formula, space group, case, functional, isotropic ¹³C hyperfine coupling a [MHz], axial ¹³C hyperfine coupling b (A∥ = a + 2b) [MHz], net spin on the atom (in its Voronoi cell) [electrons]
4H-SiC, P63mc, "substitutional oxygen on the carbon site neighboring substitutional boron on the carbon site (OC–BC), 4H polytype, charge 0, spin 1/2, on the hexagonal site of C and the quasi-cubic site of C, about Cs symmetry, nucleus: C with 4 Si at 1.87 to 1.89 Å, 4.62 Å from the atom with the most spin", PBEsol on HSE06 geometries, 15.2, 1.77, 0.018